In4Ga2P3SbAs2 in Cm | hybrid DFT (HSE06) (remark: doubtful: it includes the strain energy of another functional's geometry) | In4Ga2P3Sb3–In4Ga2P3As3 mixing energy (Cm endmembers as reference) 11.45 meV atom⁻¹